First-principles data

With r2SCAN on r2SCAN+rVV10 geometries, we obtain for a surface Al atom (bonded to 3 O, and to O of the adsorbate; 0.2 Å above the adsorbate-free surface's top heavy atom) beside reacted SiMe3(OH) (split into C2H7OSi (on Al and O) and CH3 (on Al)) on bare α-Al2O3(0001) (coverage 0.73 per nm²) (remark: other products may be lower) a ground-state QTAIM charge of Al of 2.47 e and a net Bader charge of the core-ionized aluminum atom, core-hole charge included of 2.97 e.